monoclinic ZrO2 (P21/c), Ge on Zr's site next to N on O's site, charge -1, at a 4-fold site of O, C1 symmetry by r2SCAN => bond length r(N–Ge) in the defect centre 1.860 angstrom, net spin magnetic moment 0 μB
bixbyite Y2O3, defect pair of a N substitutional on O and a Ge substitutional on Y, q = 0, point group C1 by RPBE at r2SCAN's lattice (remark: the defect has a further local mode, which wasn't calculated) => bond length r(N–Ge) in the defect centre 1.839 angstrom